DFT results

SiC [P63mc], wurtzite structure, in shear on (0001) along [1-100], other stresses relaxed by DFT-r2SCAN -> min. phonon freq. (28% shear strain, small-supercell q-points, excl. Γ acoustic modes, imaginary if < 0) 3.27 THz
RuSi [Pm-3m, cubic], isotropic in-plane tensile strain, (100) orientation, out-of-plane lattice spacing optimized by DFT-r2SCAN (remark: past the first instability in r2SCAN) -> lowest normal-mode frequency of a small supercell at biaxial strain ε = 8% (centre-of-mass translations omitted, negative for an unstable mode) -1.55 THz, lowest normal-mode frequency of a small supercell at biaxial strain ε = 12% (centre-of-mass translations omitted, negative for an unstable mode) -3.40 THz
Cu [Fm-3m, cubic], sheared along [110] on (001), cell otherwise free to relax by DFT-r2SCAN (remark: past the first instability in r2SCAN) -> min. phonon freq. (14% shear strain, small-supercell q-points, excl. Γ acoustic modes, imaginary if < 0) 1.54 THz
Ni3Sn4 [C2/m], Ni3Sn4-type structure, axes b < c < a, β = 105°, in shear on (010) along [001], other stresses relaxed by DFT-r2SCAN -> min. phonon freq. (21% shear strain, small-supercell q-points, excl. Γ acoustic modes, imaginary if < 0) 1.27 THz
BAs [F-43m, cubic], relaxed shear on the (111) plane in the [11-2] direction at a fixed hydrostatic pressure of −2 GPa, stress and strain measured from equilibrium at that pressure by DFT-r2SCAN -> min. phonon freq. (35% shear strain, small-supercell q-points, excl. Γ acoustic modes, imaginary if < 0) 3.92 THz
Co [P6_3/mmc, hexagonal], sheared along [0001] on (11-20), cell otherwise free to relax by DFT-PBEsol (remark: past the first instability in PBEsol) -> min. phonon freq. (12.2% shear strain, small-supercell q-points, excl. Γ acoustic modes, imaginary if < 0) 1.34 THz, min. phonon freq. (14% shear strain, small-supercell q-points, excl. Γ acoustic modes, imaginary if < 0) -0.49 THz
Mo5Si3 [I4/mcm, tetragonal], W5Si3-type phase, stretched in the [001] direction under uniaxial stress conditions by DFT-r2SCAN (remark: past the first instability in r2SCAN) -> lowest vibrational frequency of a small supercell strained 10% in tension (rigid translations removed, imaginary shown as negative) -0.50 THz, lowest vibrational frequency of a small supercell strained 12.5% in tension (rigid translations removed, imaginary shown as negative) -2.27 THz, lowest vibrational frequency of a small supercell strained 15% in tension (rigid translations removed, imaginary shown as negative) -2.96 THz, lowest vibrational frequency of a small supercell strained 17.5% in tension (rigid translations removed, imaginary shown as negative) -3.35 THz, lowest vibrational frequency of a small supercell strained 27.5% in tension (rigid translations removed, imaginary shown as negative) -3.93 THz
ZrC [Fm-3m, cubic], sheared along [11-2] on (111), cell otherwise free to relax by DFT-r2SCAN -> min. phonon freq. (14% shear strain, small-supercell q-points, excl. Γ acoustic modes, imaginary if < 0) 2.63 THz
InP [P6_3mc, hexagonal], wurtzite, (0001)[2-1-10] shear, all other stress components relaxed by DFT-r2SCAN -> min. phonon freq. (28% shear strain, small-supercell q-points, excl. Γ acoustic modes, imaginary if < 0) 0.95 THz
CoSi2 [Fm-3m, cubic], CaF2-type, under uniaxial tensile stress along [211] by DFT-r2SCAN (remark: past the first instability in r2SCAN) -> lowest vibrational frequency of a small supercell strained 10% in tension (rigid translations removed, imaginary shown as negative) -2.02 THz, lowest vibrational frequency of a small supercell strained 11.2% in tension (rigid translations removed, imaginary shown as negative) -2.55 THz, lowest vibrational frequency of a small supercell strained 13.8% in tension (rigid translations removed, imaginary shown as negative) -2.91 THz, lowest vibrational frequency of a small supercell strained 22.5% in tension (rigid translations removed, imaginary shown as negative) -4.14 THz
Ni2Al3 [P-3m1, trigonal], D5_13, shear on the (0001) plane in the [-12-10] direction, remaining stresses relaxed to zero by DFT-r2SCAN (remark: the indices depend on the axes' setting, which may be turned 180° about c from the usual one) -> min. phonon freq. (17.5% shear strain, small-supercell q-points, excl. Γ acoustic modes, imaginary if < 0) 3.78 THz
PdSi [Pnma], MnP-type structure, axes b < a < c, in tension along [100], other stresses relaxed by DFT-r2SCAN (remark: past the first instability in r2SCAN) -> lowest vibrational frequency of a small supercell strained 15% in tension (rigid translations removed, imaginary shown as negative) -0.72 THz, lowest vibrational frequency of a small supercell strained 17.5% in tension (rigid translations removed, imaginary shown as negative) -1.83 THz